DFT results

Sr-site co-doped Ruddlesden-Popper Sr₂TiO₄ (1 La + 1 Na per 4-formula-unit cell), lowest arrangement found, stress-free, space group Cm, the ideal Ruddlesden-Popper cell's axes a ≤ b / DFT-LDA (remark: the same calculation in r2SCAN+rVV10 missed its lab check; the cell is polar, so this may be a frozen ferroelectric's response) / soft-mode fraction of the ionic dielectric constant along b 0.23
rock-salt MgO with 2 Be for Mg in 16 formula units, one quasi-random cell, (001) film at 0% biaxial strain, space group Cm, pseudocubic axes a ≤ b / DFT-LDA (remark: the same calculation in r2SCAN+rVV10 missed its lab check; r2SCAN+rVV10 missed a lab check of how strain shifts anatase's soft mode) / soft-mode fraction of the ionic dielectric constant along b 0.17 / Δε_soft/ε_ion along c 0.14